Computed values

Al (Fm-3m, no. 225), (111) cleavage through a layer of substitutional Sc on Al sites, Sc areal density 3.63 nm⁻², i.e. 1 per 4 in-plane primitive cells, uncharged cell, interlayer spacing 2.30 Å at the cut
functional: r2SCAN
cohesive stress at a rigid separation of 0.25 Å: 10.6 GPa
cohesive stress at a rigid separation of 0.45 Å: 13.4 GPa
cohesive stress at a rigid separation of 0.51 Å: 13.5 GPa
cohesive stress at a rigid separation of 0.65 Å: 13.0 GPa
cohesive stress at a rigid separation of 0.9 Å: 10.8 GPa
cohesive stress at a rigid separation of 1.4 Å: 6.51 GPa

the aqueous oxidation of the Ge-Si bond of Ge(OH)2F-SiH3 (a cluster model of SiGe) by HO2⁻, 3 further explicit waters, etchant at 1 mol/L, multistep oxidation
functional: ωB97M-V/C-PCM//B3LYP-D4
remark: this method missed its lab check; the change with temperature is unreliable; ωB97M-V's barriers for Ge and SiGe are far above those from measured etch rates
base-10 logarithm of the per-bond Eyring rate in s⁻¹ at 80 °C and an etchant concentration of 1 mol L⁻¹: 0.1

Ti at the (10-11)[1-210] symmetric tilt grain boundary in hcp Ru, substituting for Ru, 7.6 solute atoms per nm²
functional: LAK + Landauer transport
remark: the same calculation in r2SCAN missed its lab check on pure metals' clean boundaries; may not be converged
ΔRA relative to the clean boundary: 0.469 fΩ m²
ASR (area-specific resistance): 0.757 fΩ m²
mean probability of electron backscattering at the interface: 55.2 %
Landauer conductance per unit cross-sectional area: 0.7294 ×10¹⁵ S/m²

BaPb3 (R-3m), r2SCAN structure
functional: r²SCAN + Boltzmann transport with a constant mean free path
remark: not checked against measurements
orbital magnetoresistance with the field perpendicular to the current (three-axis average, field × mean free path = 100 T nm): 7.2 %
orbital magnetoresistance with the field perpendicular to the current (three-axis average, field × mean free path = 1000 T nm): 130 %
longitudinal orbital magnetoresistance Δρ/ρ at Bℓ = 100 T nm, averaged over three axes: 3.8 %
longitudinal orbital magnetoresistance Δρ/ρ at Bℓ = 1000 T nm, averaged over three axes: 47 %

tetragonal HfO2, point defect Gd_{Hf}, using elemental reference phases for the atomic chemical potentials
functional: rev-vdW-DF2 with HSE06 band edges
remark: the guest's 4f shell is frozen; not checked against measurements
defect formation energy with E_F halfway between the VBM and CBM: 0.64 eV
stable charge state q at midgap E_F: -1 e

single silver atom on the (111) face of platinum
functional: RPBE
remark: the same calculation in r2SCAN+rVV10 missed its lab check on barriers
hopping barrier along the easiest diffusion direction: 0.100 eV

Zn at the Σ9 symmetric tilt grain boundary with [1-10] tilt axis and (221) habit plane in fcc Cu, on a Cu site at a distance of 1.6 Å from the grain boundary plane, 1 solute atom per 0.77 nm² of boundary
functional: r2SCAN
remark: this method missed its lab check
energy change on moving the solute from a substitutional site in bulk Cu to the segregation site: -0.05 eV

[RuF2(H2O)4](aq), singlet state, octahedral geometry
functional: ωB97M-V/SMD//B3LYP-D4 with no outer waters
highest occupied MO energy: -7.382 eV
lowest unoccupied MO energy (orbital may be spatially diffuse): 0.583 eV
ΔE_solv (continuum model): -214.9 kJ/mol
total dipole μ_tot: 12.81 D

amorphous indium-zinc oxide (5:1 In:Zn), O atom (bonded to 3 In and 1 Zn at 2.13 to 2.16 Å), no defects, quench #2
functional: r2SCAN
remark: such values missed their lab check; a learned potential made the glass
¹⁷O quadrupole coupling constant (C_Q): 2.46 MHz
EFG asymmetry parameter η: 0.72

multilayer MoS2 (N = 4) with an AbA–CaC–AcA–CbC stacking arrangement, stacking notation starts at the bottom, capitals mark anions
functional: optB86b-vdW
remark: not checked against measurements
absolute VBM position (referenced to the vacuum above): -5.577 eV
conduction band minimum relative to the top vacuum level: -4.559 eV

Er-doped polar orthorhombic Hf0.5Zr0.5O2 (Pca2₁) with Er on 6.25% of cation sites and charge-compensating vacancies on 1.56% of O sites, zero stress, one Hf15Zr15Er2O63 SQS supercell, best unconstrained minimum-energy path found for switching 32 f.u.
functional: HSE06 on r²SCAN+rVV10 geometries
remark: 4f levels left out
computed band-gap energy (at the transition state): 5.3 eV

O-terminated TiN(111) with 1 ML O on the sites of the next N layer and H on 1/3 of the O atoms, reaction O-H* + MoO2Br2 → O-MoOBr2(OH)*, slab cell with a surface area of 0.93 nm²
functional: r²SCAN+rVV10
remark: this method missed its lab check on barriers; crowded by its periodic images; the adsorbed molecule is an ion
activation energy from the adsorbed state: 0.00 eV